an O vacancy with added 2 F near the interface of amorphous ZrO2 on amorphous SiO2, 0.3 Å into the amorphous ZrO2 from interface 1 by DFT (r2SCAN) (remark: one site in one model; a lower structure may be missing; not checked against measurements) → passivation reaction energy (negative if exothermic) exchanging atoms with F2 molecules (Fermi level at mid-gap of amorphous ZrO2) -8.67 eV, passivation reaction energy (negative if exothermic) from 2 HF, releasing H2 (Fermi level at mid-gap of amorphous ZrO2) -3.04 eV
cubic gallium monophosphide, Nb_Ga, total magnetic moment 1 μB for q = +1 and 2 μB for q = 0 by DFT (r2SCAN) (remark: such energies were too low in their lab check) → vertical emission energy if radiative (electron capture at charge +1) 1.43 eV, vertical photoionization energy (electron release from charge 0) 1.65 eV, vertical emission energy if radiative (hole capture at charge 0) 0.20 eV, vertical photoionization energy (hole release from charge +1) 0.42 eV
O vacancy in the near-interface region of amorphous Al2O3 on (001)-oriented bixbyite In2O3, 3-coordinated site (all Al) in amorphous Al2O3, 5.1 Å away from interface 2 by hybrid DFT (HSE06) (remark: one site in one model) → net spin moment (charge state 0) 0.00 μB, shortest distance across the vacancy, Al-Al (charge state 0) 2.66 Å
anatase titanium(IV) oxide in I41/amd, Ni_Ti, charge +2, spin 1, about C2 symmetry, nucleus: O with 3 Ti at 1.92 to 1.99 Å, 2.75 Å from the atom with the most spin, mean of 2 alike by DD-PBE0 on HSE06 geometries (remark: a lower, rearranged state exists) → isotropic ¹⁷O hyperfine coupling a -3.28 MHz, axial ¹⁷O hyperfine coupling b (A∥ = a + 2b) -3.35 MHz, quadrupole coupling eQVzz/h of ¹⁷O -1.18 MHz, net spin on the atom (in its Voronoi cell) 0.037 electrons